Calculated properties

W monomer on Cu(111) with a quarter of the first-layer atoms replaced by Mn by DFT-PBEsol (remark: functionals disagree on its spin; the added element's arrangement is assumed) → adatom–Mn bond length (shortest) at the most stable site 1.97 angstrom, height above the topmost atom of the clean surface at the most stable adsorption site 1.47 angstrom, atoms-in-molecules (AIM) charge at the lowest-energy site 0.27 e, magnitude of the Hirshfeld atomic spin population N↑ − N↓ of the adatom at the minimum-energy site 0.78 μB